Simulation summary

[r2SCAN] amorphous phase of InGaZnO4 (3 K/ps quench), O atom (bonded to 2 In and 2 Ga; 2.78 Å from the defect) at an O vacancy holding one H (charge -1; as H on metal; the missing O was bonded to 3 Ga; nearest metals Ga at 1.9 Å, Ga at 2.4 Å, Ga at 2.5 Å, Ga at 2.7 Å and Zn at 3.4 Å) (remark: such values missed their lab check; a learned potential made the glass; it may ionize in a larger cell; metals trap two of the electrons, and in HSE06 such forms are almost never as stable as charge +1): ¹⁷O quadrupole coupling constant (C_Q) = 3.58 MHz, EFG asymmetry parameter η = 0.20